Calculated properties

Rb2OsF6 (Fm-3m), neutral F interstitial, 36-atom cell, from the pure elements / PBEsol / formation enthalpy -1.95 eV
VTeI (P2₁/m), 2D slab, layer count 2 / r2SCAN+D3(BJ) / cleaving energy 0.32 J/m²
Rb₂CrCl₄ (I4/mmm) / vdW-DF-cx / heat of formation -1.83 eV per atom
MnRu3In4Sn4 (P4) / r2SCAN (remark: doubtful: it includes the strain energy of another functional's geometry) / ΔE_mix vs. P4/mbm RuInSn and P4/mbm MnInSn -9.366 meV atom⁻¹
CuBC4N4 (P-43m), Se substituting for N, 12.5% Se / DD-r2SCANH (remark: doubtful: the cells may differ in a second way, such as a distortion that only some of them made, so their differences needn't come from the stated change) / computed max. energy gap near E_F 3.223 eV / computed E_gap (HOMO-LUMO) 3.223 eV
Hf₂PtS₄Se₂ (P3m1), As dopant on a Se site (AsSe) (next to 3 Hf), dopant: As, 7.14% / r2SCAN+D3(BJ) / unit-cell parameter a 3.641 angstrom / unit cell dimension c 17.22 angstrom / change in cell volume per atom -0.777 %
Ca2La2Pd2CuAg (Cm) / HISS / D(E) averaged from about 0.4 eV below to about 0.4 eV above E_F 0.550 states/eV per atom
B2 PdAl (Pm3̄m), Sn dopant on a Pd site (SnPd), dopant: Sn, 3.12% / r2SCAN / unit-cell parameter a 3.064 angstrom / ⟨d_NN⟩ (dopant site, 8-fold coordination) 2.790 angstrom / change in cell volume per atom 1.144 %
WMo₄Al (P1̄) / r2SCAN / unit-cell parameter a 3.145 angstrom / lattice constant b 5.190 angstrom / unit cell dimension c 6.315 angstrom / crystal density 10.62 g/cm^3 / mean nearest-neighbour (NN) spacing 2.688 angstrom / average distance from Al to its 14 nearest neighbors 2.914 angstrom
Zn₄CuNiSe₈ (F4̄3m) / PBEsol / computed band-gap energy 0.00 eV
IrCoGe₂ (P4/mmm), (110) surface, film thickness 8.2 Å / PBEsol / specific surface energy 0.84 J/m²
SrZr₂Pt₂ (I4/mmm), neutral native Zr interstitial (Zrᵢ), 25-atom supercell, referenced to the pure elements / r2SCAN / formation enthalpy 2.66 eV
Nb3AlC2N2 (P3m1), neutral Nb vacancy (next to 4 C), 32-atom cell, from the pure elements / HSE06 (remark: doubtful: it includes the strain energy of another functional's geometry) / formation enthalpy 3.61 eV
Cs₂ZnSnTe₄ (I4̄2m), Ge dopant on a Sn site (GeSn), 1 in every 4 substituted / LDA (remark: doubtful: it includes the strain energy of another functional's geometry) / energy of substitution 0.41 eV
Ta₂Ru₃Pd₃ (Pmmm) / mBEEF / D(E) averaged from about 0.4 eV below to about 0.4 eV above E_F 0.616 states/eV per atom
YPt2B2C (I4/mmm), N substituting for C, 20% N / LDA / D(E) averaged from about 0.4 eV below to about 0.4 eV above E_F 0.309 states/eV per atom
Au₄Cu₃ (I4/mmm), (100) surface, film thickness 4.4 Å / r2SCAN (remark: doubtful) / D(E) averaged from about 0.2 eV below to about 0.2 eV above E_F 0.341 states/eV per atom
RhPtPd₄ (C2/m), (001) surface, film thickness 4.2 Å / HSE12 (remark: doubtful: it includes the strain energy of another functional's geometry) / specific surface energy 1.55 J/m²
Hf₃Co (Cmcm) / PBEsol / heat of formation -0.23 eV per atom
Sn₅Si₃Ge₂ (Cm) / SevenNet-0 (machine-learned potential) / VRH shear modulus G 13.46 GPa / isotropic Young's modulus in the Voigt–Reuss–Hill (VRH) scheme 36.96 GPa / largest normal-mode wavenumber at the simulation cell's Brillouin-zone center 343.9 1/cm / ΔE_mix vs. Cm SnGe and Cm SnSi 6.247 meV atom⁻¹ / polycrystalline Poisson's ratio ν (Hill average) 0.373 / empirically predicted hardness H_V 2.032 GPa
CsI₂Br (Pnma), neutral Br-site vacancy (VBr), 32-atom supercell, referenced to the pure elements / r2SCAN / formation enthalpy 1.49 eV
Ce2Ru2Al, (010) film, about 10 Å thick, with Lu for the outermost Ce / HSE06 / computed band-gap energy 0.00 eV
SrZnO2 (Pna21), (010) surface, 10.8 Å film / r2SCAN / EA 1.69 eV
Co₅Pt₂Pd (R3m), Ni dopant on a Pt site (NiPt) (site 1 of 2), dopant: Ni, 25% / r2SCAN / unit-cell parameter a 2.622 angstrom / unit cell dimension c 49.98 angstrom / ⟨d_NN⟩ (dopant site, 12-fold coordination) 2.552 angstrom / change in cell volume per atom -2.495 %
MgAgCuIn (F4̄3m) / TM (remark: doubtful: it includes the strain energy of another functional's geometry) / heat of formation -0.09 eV per atom
ZrNiGe (Pnma), (100) surface, film thickness 13.0 Å / GAM (remark: doubtful: it includes the strain energy of another functional's geometry) / specific surface energy 2.38 J/m²
GaAlBi₂ (R3m), (112̄0) surface, film thickness 4.5 Å / PBEsol / EA 3.72 eV
Pd3Au12In (P4/mmm), Zn substituting for Pd (site 1 of 2), 1 in 6 / PBEsol / D(E) averaged from about 0.4 eV below to about 0.4 eV above E_F 0.341 states/eV per atom
NaAgC₂ (P4/mmm), (110) surface, film thickness 10.5 Å / TASK / IP 5.48 eV
La₂PtAs₂ (P6₃/mmc), (101̄0) surface, film thickness 3.8 Å / r2SCAN+D3(BJ)-ATM+SOC / EA 2.69 eV
BaMnS₂O₈ (R3̄), H dopant on an O site (HO) (3-fold site), 1 in every 32 substituted / PBEsol+DMFT / largest long-lived d-shell local moment in the paramagnetic state 4.871 μ_B / maximum equal-time d-shell moment 4.883 μ_B
Ca₅Sb₃ (P6₃/mcm), Pb dopant on a Sb site (PbSb), 1 in every 12 substituted / PBEsol / D(E) averaged from about 0.4 eV below to about 0.4 eV above E_F 0.325 states/eV per atom